tetragonal TlNaCdSnS₄ (I4̄) / HSE06 / volume: 27.4 Å^3/atom